First-principles data

SiOₓ glass (x = 1.5, simulated as Si₄₄O₆₆), one H2 molecule, at one cell's bottleneck, in a ring of 8 Si and 7 O atoms, centred 1.86 Å from the nearest atom of the undisturbed glass, closest contact H to O 2.23 Å, at the transition state / r2SCAN+rVV10 (remark: the glass is a bond-switching model) / rigid-host harmonic ω_max of the guest: 4460 cm-1 / 2nd highest harmonic normal-mode frequency of the gas species with the glass network fixed: 830 cm-1 / harmonic vibrational frequency of the guest's 3rd highest mode with the glass atoms frozen: 510 cm-1 / 4th highest harmonic frequency from the guest-only partial Hessian: 380 cm-1 / 5th highest harmonic frequency from the guest-only partial Hessian: 270 cm-1
Si(100)-(2×1), with one F on each dimer atom, etch step (*Si)SiF3 + F(g) → *Si• + SiF4(g) (F• breaking the last Si-Si back bond; once the site has reacted with 2 F2; Ge in place of one of the site's Si neighbours), 1.18 nm² cell / r2SCAN+rVV10 (remark: not checked against measurements) / ΔE_rxn (separated reactants → separated products): -4.18 eV
O(2×1)/Mo(110) with threefold-hollow adsorption at θ_O = 0.5, O atom (bonded to C) of intact adsorbed CO, coverage 0.89 per nm² / RPBE ΔSCF on r2SCAN+rVV10 geometries / binding energy of the O 1s photoemission line (zero at the Fermi level, calibrated using one measured line): 531.34 eV
α-cristobalite SiO₂(101) with single silanols (one OH per surface Si) at 4.9 per nm², reaction O-SiMe3* + Sn(NMe2)4 → O-Sn(NMe2)3* + SiMe3(NMe2) (inhibitor's displacement; following O-H* + SiMe3(NMe2) → O-SiMe3* + HNMe2; the grafted Si is bonded to one O of the surface), 1.63 nm² cell / rev-vdW-DF2//r2SCAN+rVV10 (remark: not checked against measurements) / adsorption energy prior to reaction, negative for binding: -1.24 eV / ΔE_rxn from the separated reactants to the separated products: -0.35 eV / overall reaction energy at the best site found, separated reactants to separated products: -0.44 eV / reaction energy from separated reactants to adsorbed products, before desorption: -0.03 eV
a free-standing (101) film of 5 cation layers cut from tetragonal (P42/nmc) HfO2, indexed on a 3.6 × 3.6 × 5.2 Å cell, in-plane lattice relaxed, with areas as cut, bare / r2SCAN+rVV10 (remark: this method missed its lab check; the film left that phase as it relaxed, and what it became depends on the search) / cation interlayer relaxation Δd_1,2 vs. bulk (counted from the surface inward, top and bottom averaged): 19.0 % / cation interlayer relaxation Δd_2,3 vs. bulk (counted from the surface inward, top and bottom averaged): 19.5 %
tetragonal rutile SnO₂, F(O) center, charge +1, no free-carrier scattering, 1e20 defects/cm³, 300 K, relaxation-time approximation / r2SCAN + T-matrix and Boltzmann transport (remark: this method missed its lab check on dopants that give free carriers; the defect's scattering is probably a little low) / frequency up to which the spectral thermal conductivity integrates to 50% of κ_lat: 2.9 THz / phonon mean-free-path threshold below which 50% of heat conduction occurs: 79 nm
B-Ta₂O₅ (space group C2/c, monoclinic), Agᵢ center / HSE06 (remark: a lower state may be missing; less sure for a partly filled d or f shell; the host's gap is unsure; this method missed its lab check) / (+3/+4) thermodynamic transition level above the valence band edge: 0.63 eV / (+3/+4) thermodynamic transition level below the conduction band edge: 4.13 eV / (+2/+3) thermodynamic transition level above the valence band edge: 1.00 eV / (+2/+3) thermodynamic transition level below the conduction band edge: 3.76 eV / (+1/+2) thermodynamic transition level above the valence band edge: 1.24 eV / (+1/+2) thermodynamic transition level below the conduction band edge: 3.52 eV
alpha-Ti (space group P6₃/mmc, hexagonal), Zn(Ti)-V(Ti) pair, in the lowest form on its migration path / r2SCAN (remark: a rival form or path lies close; the same calculation in PBEsol missed its lab check) / lowest eigenvalue of the elastic dipole tensor (positive for lattice expansion): -8.6 eV / median of the three elastic dipole tensor eigenvalues (positive when the crystal tends to expand): -6.3 eV / P_1 (elastic dipole principal values ordered P_1 ≥ P_2 ≥ P_3, positive for dilatation of the crystal): -5.5 eV
β-Si3N4 (space group P63/m), Se on N's site, 2c (on the threefold axis) N site, charge +1, no free-carrier scattering, 1e20 defects/cm³, 300 K, relaxation-time approximation / PBEsol (partly with r2SCAN force constants) + T-matrix and Boltzmann transport (remark: the same calculation in r2SCAN missed its lab check on dopants that give free carriers; the defect's scattering is probably a little low; this method makes the pure crystal's conductivity far too high) / frequency up to which the spectral thermal conductivity integrates to 50% of κ_lat: 4.7 THz / phonon mean-free-path threshold below which 50% of heat conduction occurs: 86 nm
Ag_Se in free-standing monolayer 2H-MoSe₂ / r2SCAN+rVV10 / stable charge state at midgap Fermi level: 0.00 e
gas-phase reaction SnCpCl3 → SnCpCl2 + Cl / r2SCAN-D4//PBE0-D3(BJ) / ΔH_diss(298 K) of the bond: 337.8 kJ mol⁻¹
electron-impact fragmentation of Hf(NCO)₂ gas into the positive ion Hf(NCO)⁺ and the negative ion NCO⁻ / B2GP-PLYP-D3(BJ)//ωB97X-D3(BJ) (remark: not checked against measurements) / thermodynamic energy threshold E_thr at 0 K: 8.67 eV